{"formula": "tetragonal Mg₅CoNi₂O₈", "sg": "P4/mmm, #123", "xc": "MACE-MPA-0 (machine-learned potential)", "remark": "not the ground state; without LO-TO splitting", "top zone-centre optical mode [cm^-1]": 437}
{"formula": "cubic NiFe", "sg": "Pm3̄m, #221", "xc": "EAM (force field)", "remark": "without LO-TO splitting", "top zone-centre optical mode [cm^-1]": 265}
{"formula": "trigonal Si₆C₅Sn", "sg": "P3m1, #156", "case": "under an applied pressure of 1 GPa", "xc": "hybrid DFT (HSE06)", "electronic density of states near the Fermi level (within about 0.4 eV) [states/eV per atom]": 0.175}
{"formula": "tetragonal Yb₄As₂O", "sg": "I4/mmm, #139", "xc": "hybrid DFT (HSE06)", "remark": "4f levels left out", "calculated minimum direct band gap [eV]": 1.812, "median photon energy hν for optical transitions [eV]": 5.058}
{"formula": "trigonal Zr₂PdMn₃Al₂", "sg": "P3m1, #156", "case": "spin polarization neglected", "xc": "hybrid DFT (HSE06)", "V/N [Å³/atom]": 15.6}
{"formula": "trigonal SrMn₂F₆", "sg": "P3̄1m, #162", "xc": "DFT (PBEsol)", "electron effective mass [m₀]": 0.53}
{"formula": "trigonal ZrSnPtS₆", "sg": "P3m1, #156", "xc": "revTPSS", "electron effective mass [m₀]": 0.58}
{"formula": "tetragonal Ba₂TaPbO₆", "sg": "P4/mmm, #123", "xc": "MS-PBEl", "heat of formation [eV/atom]": -2.32}